AlInP2 in P-4m2, point defect Pd(Al)
functional: HSE
dNN(Pd–P) at q = -2: 2.39 angstrom
off-center distance of the Pd dopant, charge state -2: 0.01 angstrom

Al2Cu in I4/mcm, free-standing 4.8 nm thick (110) film, 45-atomic-layer slab with two Al-terminated surfaces, each cleaved 1.35 Å above the underlying Al layer
functional: r²SCAN
electronic density of states at the Fermi energy, N(EF): 0.330 states/(eV atom)

amorphous mixed oxide of indium, gallium and zinc in the atomic proportions 1:1:2, O atom (neighbours Ga at 1.94 Å (which has 4 O), In at 2.10 Å (5 O), In at 2.16 Å (6 O); 1.68 Å from the defect) at an O vacancy (charge +2; the missing O was bonded to 4 In; nearest metals In at 2.3 Å, In at 2.4 Å, In at 2.4 Å, Zn at 2.8 Å and In at 3.3 Å)
functional: HSE06 ΔSCF on r²SCAN geometries
remark: not checked against measurements; a learned potential made the glass; includes a lasting rearrangement of the glass; without the cell's charged background, about 0.2 eV higher per unit of positive charge
oxygen 1s core-level binding energy minus its mean value in the film without defects: -0.01 eV

amorphous In-Zn oxide (In:Zn = 2:1), O atom (bonded to 4 In; 3.79 Å from the defect) at interstitial H (charge +1; as a hydroxyl; nearest metals In at 2.6 Å, In at 2.6 Å, In at 2.6 Å, In at 2.7 Å and Zn at 2.8 Å)
functional: r²SCAN
remark: such values missed their lab check; a learned potential made the glass; includes a lasting rearrangement of the glass
¹⁷O NMR quadrupolar coupling parameter C_Q: -3.12 MHz
η (EFG): 0.17

Cu in Fm-3m, V-O pair (V on Cu's site and interstitial O), supercell with 108 lattice sites
functional: r²SCAN
distance between the vanadium and oxygen atoms in the most energetically favorable arrangement found: 1.80 angstrom

CTa in Fm-3m, free-standing 2.23 nm thick (100) film, thickness of 10 atomic planes
functional: PBEsol + non-self-consistent spin-orbit coupling on rescaled r²SCAN geometries
electronic density of states at the Fermi energy, N(EF): 0.289 states/(eV atom)

indium zinc oxide (amorphous, 1 In per 2 Zn), Zn atom (bonded to 4 O; 3.91 Å from the defect) at an O vacancy (charge +2; the missing O was bonded to 1 In and 3 Zn; nearest metals Zn at 2.5 Å, In at 2.8 Å, Zn at 2.9 Å, Zn at 3.0 Å and Zn at 3.1 Å)
functional: r²SCAN
remark: not checked against measurements; a learned potential made the glass; without the cell's charged background, about 0.2 eV higher per unit of positive charge; with the core hole its sign may differ
Zn 1s binding energy shift without final-state effects, relative to the Zn average in the defect-free film: 0.16 eV
initial-state Zn 1s core-level shift (CLS) from the same atom's binding energy in the pristine structure: -0.01 eV

the aqueous cleavage of the Ge-O bond of Ge(OGeH3)2(OH)-OGeH3 (a cluster model of GeO2) by HCl, 3 further explicit waters, etchant at 1 mol/L, its parts already together, associative path
functional: PBE0-D3(BJ)/SMD//B3LYP-D4
remark: this method missed its lab check; the change with temperature is unreliable
decadic logarithm of the Eyring–Polanyi rate per bond in s⁻¹ at 80 °C with the pre-formed etchant complex at 1 mol dm⁻³: 6.9

(Zn, Hf) co-doped layered hexagonal GaN with 8.33% Zn and 8.33% Hf on the cation sites, layers held flat, Ga40Zn4Hf4N48 SQS supercell, one configuration, coherent with wurtzite (0001) at -2% biaxial strain
functional: r²SCAN+rVV10
remark: not checked against measurements
a: 3.156 angstrom
c: 5.237 angstrom

amorphous In-Ga-Zn oxide (In:Ga:Zn = 1:3:6), O atom (neighbours Ga at 1.90 Å (which has 4 O), Zn at 1.97 Å (4 O), Zn at 1.98 Å (4 O), Zn at 2.06 Å (3 O); 2.71 Å from the defect) at an O vacancy holding one H (charge +1; as H on metal; the missing O was bonded to 4 Zn; nearest metals Zn at 2.0 Å, Zn at 2.0 Å, Zn at 2.9 Å, Zn at 2.9 Å and Zn at 3.3 Å)
functional: LAK ΔSCF on r²SCAN geometries
remark: not checked against measurements; a learned potential made the glass; without the cell's charged background, about 0.2 eV higher per unit of positive charge
oxygen 1s core-level binding energy minus its mean value in the film without defects: 0.62 eV

HfO2 in Pca21, polar orthorhombic structure, axes b < c < a, in tension along [010], other stresses relaxed
functional: r²SCAN
stored elastic energy at 15% elongation: 245.5 meV per atom
stored elastic energy at 16.2% elongation: 279.5 meV per atom
stored elastic energy at 17.5% elongation: 312.5 meV per atom

cubic O3Y2 in Ia-3, point defect Cu(Y), 6-fold O-coordinated Y site, mean distance 2.28 Å, total magnetic moment 1 μB for q = -1 and 0 μB for q = -2
functional: HISS
remark: it has rearranged away from the named sites; such values missed their lab check
vertical PL energy, conduction band electron captured by the defect at q = -1: 0.62 eV
vertical electron photoionization energy of the defect in charge state -2: 4.01 eV

*CH3CH2CH → *CH3CH2C + *H on Mo5Si3(110) (Si-terminated)
functional: rev-vdW-DF2
remark: not checked against measurements
reaction energy relative to isolated adsorbed species, without coadsorbate interactions: -0.38 eV

Al vacancy near the interface of a SiO2 layer on the polar faces of Al0.25Ga0.75N, 0.6 Å into the Al0.25Ga0.75N from interface 1, the metal face, (0001), of Al0.25Ga0.75N against SiO2, at a site bonded to 3 N + 1 O
functional: HSE
remark: one site in one model; this method missed its lab check
position of the vertical -1 → -2 level above the top of the valence band of Al0.25Ga0.75N: 2.82 eV
Franck-Condon shift in the final state of the -1 → -2 charge transition: 0.79 eV
position of the vertical -2 → -1 level above the top of the valence band of Al0.25Ga0.75N: 1.33 eV
Franck-Condon shift in the final state of the -2 → -1 charge transition: 0.69 eV
offset ΔQ of the potential energy minima in the configuration coordinate diagram, -1/-2: 3.6 amu^½ Å

the aqueous oxidation of the Si-Si bond of SiF-Si across the dimer of a nine-atom cage cut from Si(100) and capped with H (a cluster model of silicon) by HO2⁻, 3 further explicit waters, etchant at 1 mol/L, multistep oxidation
functional: LC-ωPBE-D3(BJ)/SMD//B3LYP-D4
remark: this method missed its lab check; rough, as its top isn't a saddle
ΔG‡ at 25 °C (maximum rise in G from the reactants or any prior minimum): 30.3 kJ mol⁻¹
per-bond log10 TST rate (rate in s⁻¹) for 1 M etchant at T = 25 °C: 7.5

trivalent Ge center back-bonded to two Ge atoms and one O atom near the Ge(001)/GeO2 interface, 0.9 Å into the Ge from interface 1, total charge -1, reaction: Ge-H → H in one of that atom's back bonds
functional: HSE
remark: one path at one site in one model; a carrier stays in the bands, so the reacting atoms have another charge; not checked against measurements
forward energy barrier: 1.42 eV
energy of the transition state relative to the final state: 0.61 eV
ΔE = E_final − E_initial: 0.81 eV

third transition state for Si–O bond cleavage in SiF3-OSi(OH)3 (SiO2 cluster model) by H3PO4 in water, no further explicit waters, etchant at 1 mol/L, associative path; at this point: Si-O breaks
functional: B3LYP-D4/C-PCM
Si–O(leaving group) distance: 2.203 angstrom
abs(ν_imag): 116 1/cm

tetragonal BaTiO3 with Nb replacing Ti at the 180° domain wall on (100), under SrTiO3 epitaxial constraint on a and b, charge state +1, defect at (0.5, 0.5, 0.5) in paraelectric-cell coordinates, wall area per defect 65 Å², wall advancing as a flat plane
functional: r²SCAN+rVV10
remark: not checked against measurements; uncorrected for its images' field, which can attract the wall
energy barrier for the DW to step through the point defect, easy direction of motion: 0.245 eV
activation energy for the domain wall to step through the defect (harder direction): 0.245 eV

vapor-phase ligand metathesis of Al(C2H5)3 with SiCl(CH3)3 giving Al(C2H5)2Cl and Si(CH2CH3)(CH3)3
functional: PBE0-D3(BJ)//ωB97X-D3(BJ)
remark: not checked against measurements
ΔH of reaction at 298 K: -67.1 kJ mol⁻¹

O vacancy near the Al2O3/In-terminated InAs(001) interface, 0.4 Å into the amorphous Al2O3 from interface 1, the upper cation-terminated (001) face of InAs against Al2O3, total charge 0, reaction: the O vacancy + H2 → 2 H on its cations
functional: RPBE
remark: one path at one site in one model; the H2 is bound to the site; an end point may not be fully relaxed; may include a change elsewhere in the stack; not checked against measurements
ΔETS vs. neutral site + H2(g): 1.01 eV
final-state energy on the reaction path, measured from the unreacted neutral site and isolated H2: 0.25 eV

MgO, N(O)–Na(Mg), lowest formation energy configuration for each q
functional: DD-r²SCAN
remark: the supercell may bias an open shell's anisotropy; not checked against measurements
(dE_f/dε_∥)_min over orientations, (001) biaxial strain, tension positive, q = 0: -140 meV/%
biaxial strain coefficient of the defect formation energy ((001) plane, tensile positive), highest value over all orientations, charge state 0: -123 meV/%
strain sensitivity of the defect formation energy under [110] uniaxial tensile stress, signed minimum over orientations (q = 0): -103 meV/%
highest slope of formation energy vs. tensile strain among defect orientations, uniaxial stress along [110], charge 0: -28 meV/%

Ru substituting for Al at the Σ5 (210)[001] symmetric tilt grain boundary in CsCl-type RuAl, 0.84 solute atoms per nm²
functional: r²SCAN + Landauer transport
remark: this method missed its lab check on pure metals' clean boundaries; what a magnetic solute adds depends strongly on the functional; the functionals differ on the solute's moment; may not be converged
RA of the spin-up channel alone: 3.84 fΩ m²
spin-resolved specific resistance (spin down): 3.94 fΩ m²

bulk AlN (P63mc) in which sulfur occupies 6.25% of the nitrogen positions (impurity density 3.0×10²¹ cm⁻³), neutral dopants on a regular lattice, r2SCAN cell of the dopant-free crystal, SOC off
functional: LAK on r²SCAN geometries
remark: not checked against measurements
shift upon doping of the lowest component of the split minority-spin CBM: -0.467 eV
spectral weight of the lowest component of the split conduction band minimum in the minority-spin channel: 51 %
doping-induced shift of the second-lowest level of the split conduction band edge (minority spin): 0.598 eV
spectral weight of the 2nd-lowest sublevel of the split CB edge for minority spin: 37 %

gaseous CH2Br, name: bromomethyl radical
functional: binary-encounter-Bethe (BEB) theory on G0W0 levels//ωB97X-D3(BJ)
remark: not checked against measurements
total electron impact ionisation cross-section at 10 eV: 0.114 Å²
total electron impact ionisation cross-section at 12 eV: 0.460 Å²
total electron impact ionisation cross-section at 15 eV: 1.43 Å²
total electron impact ionisation cross-section at 20 eV: 3.13 Å²
total electron impact ionisation cross-section at 30 eV: 5.36 Å²
total electron impact ionisation cross-section at 50 eV: 6.97 Å²